Calculations on TiRuB in Pbam with r2SCAN yield a mean Bader atomic volume of titanium of 8.6 Å^3, a mean Bader atomic volume of ruthenium of 16.5 Å^3 and a mean Bader atomic volume of boron of 9.2 Å^3.
Calculations on intermetallic Rh5Ir6Cu in No. 71 with r2SCAN yield a mean Bader atomic volume of rhodium of 13.0 Å^3, a mean Bader atomic volume of iridium of 15.2 Å^3 and a mean Bader atomic volume of copper of 9.9 Å^3.
With r2SCAN, we obtain for the strontium indium nitride Sr2InN2 in No. 64 a mean Bader atomic volume of strontium of 18.4 Å^3, a mean Bader atomic volume of indium of 26.2 Å^3 and a mean Bader atomic volume of nitrogen of 19.5 Å^3.
Calculations on intermetallic BaAgAuIn in No. 160 with r2SCAN yield a mean Bader atomic volume of barium of 30.0 Å^3, a mean Bader atomic volume of silver of 26.1 Å^3, a mean Bader atomic volume of gold of 30.5 Å^3 and a mean Bader atomic volume of indium of 26.7 Å^3.
Calculations on the magnesium manganese boride Mg4MnB10 in No. 191 with r2SCAN yield a mean Bader atomic volume of magnesium of 4.9 Å^3, a mean Bader atomic volume of manganese of 8.8 Å^3 and a mean Bader atomic volume of boron of 11.0 Å^3.
With r2SCAN, we obtain for the strontium cadmium titanium oxide SrCd3Ti4O12 in No. 204 a mean Bader atomic volume of strontium of 14.6 Å^3, a mean Bader atomic volume of cadmium of 13.7 Å^3, a mean Bader atomic volume of titanium of 6.8 Å^3 and a mean Bader atomic volume of oxygen of 11.8 Å^3.
Calculations on the rubidium potassium gold antimonide Rb3K2AuSb2 in No. 166 with r2SCAN+rVV10 yield a mean Bader atomic volume of rubidium of 31.6 Å^3, a mean Bader atomic volume of potassium of 24.3 Å^3, a mean Bader atomic volume of gold of 38.0 Å^3 and a mean Bader atomic volume of antimony of 60.0 Å^3.
With r2SCAN+rVV10, we obtain for F8 H2 Sb1 Tl1 in No. 12 a mean Bader atomic volume of thallium of 30.6 Å^3, a mean Bader atomic volume of antimony of 8.1 Å^3, a mean Bader atomic volume of hydrogen of 1.1 Å^3 and a mean Bader atomic volume of fluorine of 15.7 Å^3.
With r2SCAN, we obtain for intermetallic YScRhZn in No. 216 a mean Bader atomic volume of yttrium of 15.0 Å^3, a mean Bader atomic volume of scandium of 11.9 Å^3, a mean Bader atomic volume of rhodium of 28.8 Å^3 and a mean Bader atomic volume of zinc of 21.7 Å^3.
With r2SCAN, we obtain for Sr4Al6O12(SO4) in I-43m a mean Bader atomic volume of strontium of 18.8 Å^3, a mean Bader atomic volume of aluminum of 3.5 Å^3, a mean Bader atomic volume of sulfur of 3.6 Å^3 and a mean Bader atomic volume of oxygen of 19.8 Å^3.
With r2SCAN+rVV10, we obtain for the rubidium silver chloride RbAg4Cl7 in No. 71 a mean Bader atomic volume of rubidium of 28.9 Å^3, a mean Bader atomic volume of silver of 16.9 Å^3 and a mean Bader atomic volume of chlorine of 26.9 Å^3.
Calculations on cesium orthovanadate (Cs3VO4) in No. 62 with r2SCAN yield a mean Bader atomic volume of cesium of 34.6 Å^3, a mean Bader atomic volume of vanadium of 7.6 Å^3 and a mean Bader atomic volume of oxygen of 18.3 Å^3.
Calculations on the silver platinum chloride Ag3PtCl8 in No. 21 with r2SCAN+rVV10 yield a mean Bader atomic volume of silver of 18.3 Å^3, a mean Bader atomic volume of platinum of 14.2 Å^3 and a mean Bader atomic volume of chlorine of 27.0 Å^3.
Calculations on Ac6MgGe2S14 in P3 with r2SCAN+rVV10 yield a mean Bader atomic volume of magnesium of 5.9 Å^3, a mean Bader atomic volume of actinium of 24.0 Å^3, a mean Bader atomic volume of germanium of 12.2 Å^3 and a mean Bader atomic volume of sulfur of 29.3 Å^3.
Calculations on the cesium protactinium selenide Cs5PaSe5 in No. 5 with r2SCAN+rVV10 yield a mean Bader atomic volume of cesium of 40.2 Å^3, a mean Bader atomic volume of protactinium of 22.4 Å^3 and a mean Bader atomic volume of selenium of 43.5 Å^3.
With r2SCAN, we obtain for intermetallic Zr2FePd9 in No. 123 a mean Bader atomic volume of zirconium of 12.3 Å^3, a mean Bader atomic volume of iron of 11.3 Å^3 and a mean Bader atomic volume of palladium of 16.6 Å^3.